First-principles data

Within DFT-PBEsol, intermetallic RhPd (R-3m, No. 166) is found to have a resistivity at 300 K of 8 μΩ cm. the gallium aluminum nitride GaAl3N4 (Amm2, No. 38) (+2% uniaxial deformation along [100]) was studied in r2SCAN-L, where its volume equals 11 Å³ per atom. Within SevenNet-l3i5 (machine-learned potential), intermetallic Fe2SnPb (Imm2, No. 44) is found to have a volume of 19 Å³ per atom. CaGe2PtSi (I4mm, No. 107) ((110)-plane biaxial strain: -1.2%) was studied in HISS, where its calculated band gap equals 0.0 eV. In experiments on Cu2O (Pn-3m) at ambient pressure, the band gap is 2.2 eV (direct). Within DFT-r2SCAN, Cu2O (Pn-3m) (at 2 GPa) is found to have a calculated band gap of 0.8 eV. Al8AsP7 (F-43m, No. 216) was studied in r2SCAN+D4, where its volume equals 21 Å³ per atom. SrPbBrCl3 (Pmm2) was studied in DFT-PBEsol, where its volume equals 29 Å³ per atom. AgGaO8Te2 (C2/m, No. 12) was studied in DFT-PBEsol, where its bulk modulus equals 36 GPa. Within DFT (LDA), intermetallic MgTaNi2 (Fm-3m, No. 225) is found to have an elastic constant C44 of 89.93 GPa, a Poisson's ratio (Hill average) of 0.335, a longitudinal speed of sound in a polycrystal of 5.227 km/s, a transverse speed of sound in a polycrystal of 2.606 km/s and an elastic Debye temperature of 368.5 K. Within DFT-HSE06, TaNb2AsP2 (Imm2) is found to have a formation energy of -1.0 eV per atom. Within DFT-PBEsol, AlAuSe4Si (I-4, No. 82) (remark: without LO-TO splitting) is found to have a highest zone-center phonon frequency of 416 cm⁻¹. Within r2SCAN+D3(BJ)-ATM, the calcium magnesium cadmium oxide CaMg2CdO4 (Cmmm, No. 65) is found to have a volume of 12 Å³ per atom. Within G0W0+BSE, zinc-blende BeS (F-43m, No. 216) ((111)-plane biaxial strain: -0.5%) is found to have a refractive index at 589 nm with excitons of 2.420. Within DFT (LDA), the scandium chromium nitride Sc2CrN3 (C2/m, No. 12) is found to have a net magnetic moment of 0.0 μB per atom. Ba2CuO3 (Immm) was studied in DFT-r2SCAN, where its volume equals 17 Å³ per atom. Within HSE03, intermetallic Ta2NbCo6Ga3 (Immm, No. 71) is found to have a density of states within about 0.4 eV of the Fermi level of 0.290 states/eV per atom, a spin polarisation near the Fermi level of 0.51 % and a largest spin moment on one atom of 1.377 μB. the scandium hafnium tin nitride ScHfSnN (P-6m2, No. 187) was studied in SevenNet-0 (machine-learned potential), where its formation energy equals -1.2 eV per atom. Within PET-OMat-S (machine-learned potential), the potassium sodium lithium sulfide K2NaLiS2 (P-4m2, No. 115) is found to have a formation energy of -1.1 eV per atom. AsB3N2 (I-4m2, No. 119) (2.5 GPa) was studied in HSE12s, where its calculated smallest direct gap equals 1.951 eV. intermetallic AlZr (P-3m1, No. 164) was studied in TM, where its density of states within about 0.2 eV of the Fermi level equals 0.691 states/eV per atom and its mean Fermi velocity equals 4.334 10⁵ m/s. Ta6O (C2/m) (at 10 GPa) was studied in DFT-PBEsol (remark: without LO-TO splitting), where its highest zone-center phonon frequency equals 692 cm⁻¹. intermetallic VPd2Cu (I4/mmm, No. 139) was studied in BLYP (remark: doubtful: it includes the strain energy of another functional's geometry), where its formation energy equals -0.1 eV per atom. the iron tantalum oxide FeTaO4 (F222, No. 22) was studied in DFT-r2SCAN, where its volume equals 12 Å³ per atom. Cu2GaInSSe3 (P1, No. 1) was studied in DFT (LDA), where its formation energy equals -0.5 eV per atom.